Calculated properties

r2SCAN+rVV10//rev-vdW-DF2 predicts that the reaction CH3C(C)C(CH2)CH3* → CH3C(C)C(CH)CH3* + H* on Ru(0001) (remark: the same calculation in rev-vdW-DF2 missed its lab check) has an activation energy from the adsorbed reactant of 0.16 eV. DFT (PBEsol) gives rock salt Al0.75Sc0.25N with In on 4.17% of the cation sites (stress-free, one quasi-random Al34Sc12In2N48 cell) (remark: not checked against measurements) an a-axis lattice parameter of 4.201 Å. r2SCAN-D4/SMD//B3LYP-D4 predicts that the aqueous cleavage of the Si-O bond of SiH2(OH)-OSiH3 (a cluster model of hydrogen silsesquioxane) by OH⁻ (3 further explicit waters, etchant at 1 mol/L, associative path) (remark: this method missed its lab check; the change with temperature is unreliable) has a log10 of the Eyring rate constant per bond (s⁻¹) at 80 °C and 1 M etchant of 6.2. rev-vdW-DF2 predicts that a single H_Al defect 4.0 Å beneath the Al-terminated Al$_3$Ta(110) surface (H sits at the side of the vacancy, whose formation is included) (remark: this method missed its lab check on pure metals) has a substitution energy (H taken from gaseous ½ H2, Al returned to solid Al) of 1.74 eV. DFT (r2SCAN) predicts that an In atom (bonded to 6 O at 2.09 to 2.37 Å) in amorphous indium gallium zinc oxide with an atomic ratio of In:Ga:Zn = 10:1:1 (melt-quench model no. 1, without defects) (remark: such values missed their lab check, which had only other elements; a learned potential made the glass) has a QCC C_Q for In-115 of -217 MHz and an asymmetry η$_Q$ of the quadrupole coupling tensor of 0.85. harmonic transition-state theory on r2SCAN+rVV10//rev-vdW-DF2 predicts that CH$_3$C(a) → CH$_3$(a) + C(a), CoAl(110), Al/Co termination (remark: the same calculation in rev-vdW-DF2 missed its lab check on barriers; a lower minimum than the products' lies just after the saddle; the slab's lower magnetic state isn't used) has a log10 of the reverse rate constant in s⁻¹ at 300 °C, per site at unit coverages of 3.2. ωB97M-V//ωB97X-D3(BJ) gives gaseous AlMe(iPr) (name: isopropyl(methyl)aluminium) a contribution of aluminum 3p atomic orbitals to the molecular orbital holding the excess electron in the relaxed anion of 40 %, a contribution of aluminum 3s atomic orbitals to the molecular orbital holding the excess electron in the relaxed anion of 31 %, a contribution of carbon 2p atomic orbitals to the molecular orbital holding the excess electron in the relaxed anion of 12 %, a contribution of hydrogen 1s atomic orbitals to the molecular orbital holding the excess electron in the relaxed anion of 6 %, a fraction of the excess-electron orbital not spanned by the occupied free-atom shells at the anion equilibrium geometry of 8 % and an RMS radius of the excess-electron orbital in the relaxed anion of 2.2 Å. PBEsol ΔSCF on r2SCAN+rVV10 geometries predicts that a C atom (bonded to 2 H, C and Zn) of intact adsorbed ZnEt2 on adsorbate-free Mo(110) (0.89 nm⁻² coverage) (remark: not checked against measurements; at best metastable, as a reacted form is lower) has a core-level C 1s binding-energy shift (relative to C bonded to 2 H, C and Zn in gaseous ZnEt2, after adding the adsorbate-free surface's work function) of -1.61 eV. DFT (r2SCAN) predicts that an O atom (bonded to 1 In, 1 Ga and 1 Zn at 1.90 to 2.08 Å) in amorphous In-Ga-Zn oxide (In:Ga:Zn = 2:1:2) (defect-free, quenched sample 1) (remark: such values missed their lab check; a learned potential made the glass) has an electric quadrupole coupling constant C_Q of the O-17 nucleus of 3.15 MHz and an asymmetry η$_Q$ of the quadrupole coupling tensor of 0.62. binary-encounter-Bethe (BEB) theory on Hartree-Fock orbitals with an ωB97M-V threshold predicts that gaseous ZnEt(NMe2) (name: (dimethylamido)(ethyl)zinc) (remark: not checked against measurements) has a Maxwellian-averaged ionization rate coefficient at an electron temperature of 2 eV of 7.1e-16 m³/s, a Maxwellian-averaged ionization rate coefficient at an electron temperature of 3 eV of 4.3e-15 m³/s, a Maxwellian-averaged ionization rate coefficient at an electron temperature of 5 eV of 2.4e-14 m³/s and a Maxwellian-averaged ionization rate coefficient at an electron temperature of 10 eV of 1.2e-13 m³/s. hybrid DFT (HSE06) gives wurtzite ZnO with 8.33% Cd on the cation sublattice (unstressed, disorder represented by a single Zn$_{44}$Cd$_4$O$_{48}$ quasirandom cell) (remark: not checked against measurements) a longitudinal acoustic velocity along c (open circuit) of 6.23 km/s. HSE06//r2SCAN+rVV10 gives a single iridium adatom on the fluorine-terminated (111) surface of silicon (one fluorine atom per top-layer atom) (remark: the same calculation in r2SCAN+rVV10 missed its lab check on barriers; it lies within the top layers, so is no ordinary adatom; may depend on the cell and k-mesh; an idealized termination) an adatom migration barrier for hopping in the most favorable direction of 1.972 eV.